When an O atom (neighbours Ga at 1.85 Å (which has 4 O), Zn at 1.96 Å (3 O), Zn at 1.99 Å (5 O); 2.73 Å from the defect) at an O vacancy (charge +1; the missing O was bonded to 1 In, 1 Ga and 1 Zn; nearest metals In at 1.8 Å, Ga at 2.2 Å, Zn at 2.2 Å, Zn at 2.8 Å and Ga at 3.0 Å) in amorphous InGaZnO4 (cooled at 3 K/ps) is calculated with LAK on r2SCAN geometries (remark: a learned potential made the glass; it may ionize in a larger cell; this form is never the stable one in HSE06), the s contribution to the local spin moment in the PAW sphere is 0.009 electrons and the p contribution to the atom's net spin in its projector augmented-wave (PAW) sphere is 0.043 electrons.